| crystal | symmetry | system | method | remark | result | experimental value |
|---|---|---|---|---|---|---|
| NbAgO₂S | Ima2 | - | SevenNet-l3i5 (machine-learned potential) | - | average volume per atom 16.8 A^3/atom | - |
| MnTe₂ | Pa3̄ | - | HSE06 | - | calculated E_gap 0.00 eV | - |
| W₇Al | Cmmm | - | GFN1-xTB (tight binding) | - | B_0 223 GPa | - |
| Pb2CoMgO4 | P4/mmm | - | rVV10 | - | average volume per atom 15.2 A^3/atom | - |
| NiO | Fm-3m | -1.6% biaxial strain in the (110) plane | PBE | not the ground state | ρ 6.718 g/cm3; mean distance to the closest neighbouring atom 2.074 Å; shortest bond length from Ni to its first coordination sphere 2.074 Å; maximum distance from Ni to its first-shell neighbors 2.110 Å | unstrained NiO (bunsenite, Fm-3m): density 6.809 g/cm³ (X-ray density) |
| CuMg₄O₅ | I4/mmm | -2% biaxial strain in the (001) plane | PBEsol | - | lattice constant a 2.913 Å; c-axis lattice parameter 21.39 Å; ρ 4.403 g/cm3; mean distance to the closest neighbouring atom 2.060 Å; shortest bond length from O to its first coordination sphere 2.060 Å; maximum distance from O to its first-shell neighbors 2.161 Å | - |
| rhombohedral GeSe | R3m | at 2 GPa | PBE | - | enthalpy difference with respect to the B1 phase -9.200 meV per atom | - |
| ZnHgSiS₄ | I4̄ | - | PET-OMAD-S (machine-learned potential) | - | softest optical mode frequency at q = 0 (negative if unstable) 54.43 cm⁻¹ | - |
| ZnCoOTe | R3m | - | PBE | - | formation energy per atom -0.49 eV/atom | - |
| Ti₂CaPbO₆ | R3m | -3% biaxial strain in the (0001) plane, other dimensions held | PBEsol | - | calculated minimum direct band gap 2.314 eV | - |
| WHfN₂ | P6̄m2 | - | PBEsol | - | electronic DOS in a window of about ±0.2 eV centered on the Fermi energy 0.296 states/eV per atom; mean carrier speed at the Fermi energy 2.699 10⁵ m/s | - |
| polar orthorhombic HfO₂ | Pca2₁ | +3% biaxial strain in the (001) plane | SCAN | - | m_e* 1.91 m0 | - |